First-principles data

tetragonal Co4 P1 Si3 Y2 in P4mm, #99, uniaxially strained by -1% along [110]; PBEsol; net magnetization 0.06 μB/atom
tetragonal As4 Be1 Ge2 Mg1 in I$\bar{4}$2m, #121; optPBE-vdW; mean atomic volume 23.1 Å3/atom